First-principles data

Compound & Space group & Case & Theory & Result \\
\hline
W2Mo & Fmmm & (001) surface, 6.7 Å film & PBEsol & mean distance to the nearest neighbour 2.662 Å; distance between the film's outermost nuclei 4.298 Å; shortest distance between two atoms 2.662 Å \\
orthorhombic CoCuO$_4$ & #65 & (100)-oriented surface, 6.0 Å film & PBEsol & mean distance to the nearest neighbour 1.804 Å; distance between the film's outermost nuclei 5.481 Å; shortest distance between two atoms 1.724 Å \\
cubic Te & #221 & (001)-oriented surface, 12.8 Å film & PBE & mean distance to the nearest neighbour 3.107 Å; distance between the film's outermost nuclei 9.389 Å; shortest distance between two atoms 3.038 Å \\
rhombohedral NbSe$_2$ & #166 & isolated sheet, 4 layers & PBE+D3(BJ) & mean distance to the nearest neighbour 2.594 Å; height between the outermost atoms 22.38 Å; mean spacing of the layers 6.332 Å \\
tetragonal LiGe & #141 & (001)-oriented surface, 17.1 Å film & PBEsol & mean distance to the nearest neighbour 2.681 Å; distance between the film's outermost nuclei 15.68 Å; shortest distance between two atoms 2.622 Å \\
orthorhombic RuPtO$_4$ & #65 & (100)-oriented surface, 9.7 Å film & PBE & mean distance to the nearest neighbour 1.962 Å; distance between the film's outermost nuclei 8.962 Å; shortest distance between two atoms 1.867 Å \\
monoclinic SbP$_2$ & #11 & isolated sheet, 2 layers & PBE+D3(BJ) & mean distance to the nearest neighbour 2.373 Å; height between the outermost atoms 6.269 Å; mean spacing of the layers 3.748 Å \\
AuCd-type MoIr & - & (001)-oriented surface, 9.6 Å film & r²SCAN & mean distance to the nearest neighbour 2.691 Å; distance between the film's outermost nuclei 7.789 Å; shortest distance between two atoms 2.674 Å \\